Computed values

When a surface Ru atom (bonded to 9 Ru, and to F of the adsorbate; 1.2 Å below the adsorbate-free surface's top heavy atom) beside adsorbed atomic F on Ru(0001)-(2×2) with 0.25 ML of O in hcp sites (coverage = 0.99/nm2) is calculated with r²SCAN on r²SCAN+rVV10 geometries, the ground-state QTAIM charge of Ru is 0.32 e and the q_Bader(Ru) with the core hole (hole charge included) is 0.00 e.